Calculated properties

| compound | functional | shortest B–Ir bond length between adsorbate and surface [Å] | shortest O–Ir bond length between adsorbate and surface [Å] | adsorbate B–O bond length [Å] |
|---|---|---|---|---|
| BO on Ir(211) | rev-vdW-DF2 | 2.13 | 2.24 | 1.36 |